Calculated properties

compound; symmetry; case; theory; E_ZPL (electron capture, initial charge +1) [eV]; relaxation energy for electron capture in charge state +1 [eV]; ⟨ħω⟩ (e⁻ capture, initial q = +1) [meV]; lower bound on the HR factor for electron capture at charge +1; classical ΔE_b for nonradiative electron capture at charge +1 [eV]; emission peak energy for radiative electron capture in charge state +1 [eV]
Ba3MgSb2O9; P63/mmc; nickel substitutional on magnesium; r2SCAN with HSE06 band edges; 3.97; 0.60; 77; 7.8; 4.69; 3.37